DFT results

* bare TiN(100) surface, bis(tert-butylimido)bis(dimethylamido)molybdenum adsorbed on a full inhibitor layer of butylphosphonic acid (bound by BuPO3H2 → PC4H10O3* + ½ H2; 5.6 per nm²), less one molecule per cell,, in-plane cell area 1.78 nm²: r2SCAN+rVV10 shortest H···H distance between the molecule and an inhibitor 2.30 angstrom, elevation of the precursor's Mo above the highest non-hydrogen atom of the undisturbed layer 3.5 angstrom, Bader charge of the adsorbate 0.01 e